MACE-MPA-0 (machine-learned potential) run on Ba2AlNbO6 [Fm-3m], +3% uniaxial strain along [111] finished: V/N = 13.3 Å3/atom